Crystal  Space group  Functional  Plasma frequency [eV]  Rms Fermi velocity [×10⁵ m/s]  Resistivity times mean free path [×10⁻¹⁶ Ω m²]  Lowest plasma frequency [eV]  Highest plasma frequency [eV]  Resistivity times mean free path along best axis [×10⁻¹⁶ Ω m²]
Zn4Ag2Zr3  P-3m1, #164  r²SCAN  2.85  4.18  26.9  2.83  2.86  24.3